Fe5RuIr6 (Immm) / r²SCAN / site moments (Ru) -0.95 μB
MnFe14Si (Cmmm) / r²SCAN / site moments (Mn) 2.96 μB / site moments (Si) -0.15 μB
Ni6PdAl (P4/mmm) / r²SCAN / site moments (Pd) 0.21 μB / site moments (Al) -0.04 μB
LiBaHg2F8 (P-1) / r²SCAN / site moments (Hg) 0.16 μB